According to r2SCAN, an ordered AgIn₀.₅Ga₀.₅S₂(101) slab (No. 82) (S termination above Ga, from the bulk band edges) has an ionization potential (IP) of 6.1 eV.

At the r2SCAN level, an ordered Mg₀.₅Hg₀.₅S(001) slab (No. 115) (a half layer of Hg termination above S) shows an average surface stress (f_xx + f_yy)/2 (positive in tension) of -0.2 N/m.

At the r2SCAN level, a (101)-oriented surface of LuAsO₄ (lutetium arsenate) (No. 141) (Lu termination above 2 O, from the bulk band edges) shows an ionization potential (IP) of 6.4 eV.

At the r²SCAN+rVV10 level, a neutral P vacancy defect (VP) in NiPS₃ (nickel thiophosphate) (No. 12) (P-rich) shows a defect formation energy of 2.4 eV.

At the r2SCAN level, a disordered solid solution of Zn₀.₂₅Mg₀.₇₅GeAs₂ (No. 122) shows an E_mix of 5.9 meV atom⁻¹, an Ω (regular solution model) of 0.127 eV per shared site, a theoretical density of 4.42 g/cm³ and an excess volume relative to Vegard's law of 0.1 %.

According to r²SCAN+rVV10, the (11-20) surface of CdGaSbSe (R3m) (ending in CdGaSbSe over CdGaSbSe, from the bulk band edges) has an electron affinity χ of 4.4 eV.

According to r2SCAN, an alpha-copper(II) pyrovanadate(010) slab (O termination above CuO) has an E_CBM − E_SS (lowest unoccupied surface state) of 0.55 eV and an average surface stress (f_xx + f_yy)/2 (positive in tension) of 0.8 N/m.

At the HSE06 level, a disordered solid solution of V₁.₅Ti₀.₅O₃ (No. 15) shows a calculated band gap of 1.1 eV.

At the r2SCAN level, a BiCaO₃(010) slab (No. 14) (O termination above O and CaO, from the bulk band edges) shows an electron affinity χ of 3.9 eV.

According to r²SCAN with HSE06 band edges, a Ta vacancy defect (VTa) in Ir₃Ta₂MgSb₃ (No. 9) (site 4a at 0.0 0.42 0.01, in the growth that favours it most) (remark: further charges may be stable) has a formation energy at the VBM for charge state -2 of 4.44 eV and a formation energy at the VBM for charge state -3 of 5.01 eV.

At the r²SCAN+U level, a disordered solid solution of Sr₂V₀.₂₅Ir₀.₇₅O₄ (No. 139) shows an E_mix of -20.2 meV atom⁻¹, an Ω (regular solution model) of -0.754 eV per shared site, a theoretical density of 6.89 g/cm³ and an excess volume relative to Vegard's law of -0.5 %.

At the r2SCAN level, a Pt₂PbO₄(101̄) slab (No. 2) (a half layer of Pb termination above O) shows a work function of 5.2 eV.

According to r²SCAN+rVV10, a C₁₁H₁₀Cl₂CuIN₂S₂(010) slab (No. 2) (HCl termination above H, from the bulk band edges) has an ionization potential (IP) of 4.8 eV.

According to r²SCAN+rVV10, an YPSe₃S(011) slab (No. 2) (Se termination above S) has a calculated surface gap of 1.44 eV.

At the r²SCAN+U level, a random alloy of YTi0.625Al0.375O3 (Pnma) shows an average magnitude of the local Ti spin moment (atomic spheres) of 0.67 Bohr magnetons.

According to HSE06, a C₆H₆Cl₂FeN₂S₂(001) slab (No. 15) (S termination above H, from the bulk band edges) has an electron affinity χ of 1.9 eV.